First-principles data

[PET-OMat-S+D3(BJ) (machine-learned potential)] Pb2Ca2IBr7 [Cm]: energy of formation = -1.71 eV per atom